Simulation summary

Crystal & Space group & System & Method & Remark & Result \\
\hline
hexagonal MgCdZnS$_{3}$ & P6$_{3}$mc & - & BLYP & - & harmonic average of the effective mass of holes over crystal directions 0.647 mₑ \\
monoclinic Ca$_{5}$MgTe$_{5}$S & Cm & biaxial ε$_{∥}$ = +1.5%, (100) plane & DFT (PBEsol) & - & harmonic average of the effective mass of holes over crystal directions 0.350 mₑ; strain energy 2.840 meV atom⁻¹; mean in-plane stress σ$_{∥}$ (positive = tensile) 1.092 GPa \\
monoclinic C$_{7}$H$_{11}$NO$_{4}$ & P2$_{1}$ & - & rVV10 & doubtful & harmonic average of the effective mass of holes over crystal directions 4.675 mₑ \\
Sc3GaAl3N7 & R3m & +2% uniaxial strain along [1-100], other dimensions held & DFT (PBEsol) & - & harmonic average of the effective mass of holes over crystal directions 0.601 mₑ; strain energy 5.313 meV atom⁻¹; uniaxial stress σ (positive in tension) 8.883 GPa \\